Calculated properties

Calculations on an O atom (neighbours Ga at 1.84 Å (which has 3 O), In at 2.13 Å (6 O), In at 2.15 Å (6 O); 3.07 Å from the defect) at an O vacancy (charge 0; the missing O was bonded to 1 In, 1 Ga and 1 Zn; nearest metals Zn at 1.5 Å, Ga at 1.7 Å, In at 2.1 Å, Ga at 2.9 Å and Zn at 3.5 Å) in amorphous In-Ga-Zn oxide (In:Ga:Zn = 2:1:1) (1 eV broadening, energy scale calibrated to ZnO's measured peak) with r2SCAN with half a core hole (remark: not checked against measurements; a learned potential made the glass) yield a peak cross-section of the O K-edge absorption (1st of 4 peaks) of 1.05 Mb, a peak cross-section of the O K-edge absorption (2nd of 4 peaks) of 0.74 Mb, a peak cross-section of the O K-edge absorption (3rd of 4 peaks) of 0.92 Mb and a peak cross-section of the O K-edge absorption (4th of 4 peaks) of 0.52 Mb. With LAK, we obtain for C15 Al2Y (r2SCAN-relaxed structure) a mean Fermi velocity of 5.35 ×10⁵ m/s. With HSE06-D3(BJ)//r2SCAN+rVV10 with a CCSD(T) cluster correction, we obtain for the etch step (*Si)(*SiH)2SiH + NH3(g) → (*Si)(*SiH)SiH(NH2) + *SiH2 (NH3 breaking the Si-Si chain bond) on H-terminated Si(110) (one H per surface Si atom) (lateral cell size: 1.25 nm²) (remark: not checked against measurements) an adsorption energy before reaction (negative if bound) of -0.15 eV and a reaction energy (from the separated reactants to the product) of 0.60 eV. With rev-vdW-DF2, we obtain for an adatom of Se on free-standing puckered monolayer GeSe (remark: not checked against measurements) a formation energy when neutral (from solid Se) of 0.62 eV, a formation energy when neutral (Ge-rich) of 0.91 eV and a formation energy when neutral (Se-rich) of 0.62 eV.